Computed values

- inverse spinel Mg2TiO4 (Imma, orthorhombic): r2SCAN+U ΔEf -3.17 eV per atom [experimental value: Mg2TiO4 (Fd-3m): formation enthalpy -2163.3 kJ/mol (298 K)]
- potassium zinc fluoride (K2ZnF4) (Fd-3m, cubic): r²SCAN ΔEf -2.76 eV per atom
- CoTe (P63/mmc): r2SCAN+rVV10 ΔEf -0.06 eV per atom [experimental value: formation enthalpy -37.6 kJ/mol (NiAs type, 298 K)]
- Zr-Pt-Zn compound ZrPtZn (P63/mmc, hexagonal): r²SCAN ΔEf -0.84 eV per atom
- chromium nickel phosphide (CrNiP) (Pnma, orthorhombic): r²SCAN ΔEf -0.61 eV per atom
- orthorhombic ammonia borane (NH3BH3): GGA-PBE ΔEf -0.28 eV per atom
- barium magnesium zinc nitride (BaMgZnN2) (P-3m1, trigonal): r²SCAN ΔEf -0.55 eV per atom
- lithium yttrium scandium silicide (Li4YScSi4) (P4/mmm, tetragonal): GGA-PBE ΔEf -0.45 eV per atom
- magnesium vanadium oxide (Mg3V2O6) (C2/m, monoclinic): r2SCAN+rVV10 ΔEf -2.81 eV per atom
- BaSrThHfO6 (R3, rhombohedral): r²SCAN ΔEf -3.60 eV per atom
- Cr2SiO4 (Fddd, orthorhombic): r²SCAN ΔEf -2.34 eV per atom
- La-Lu-Ir-Au compound La2Lu2IrAu3 (Pm, monoclinic): r²SCAN ΔEf -0.90 eV per atom